First-principles data

According to GGA-PBEsol, a Pb substitutional on Mg in MgO (charge state +2) has a diagonal element of the isotropic on-site force-constant matrix of Pb of 27.3 eV/Å².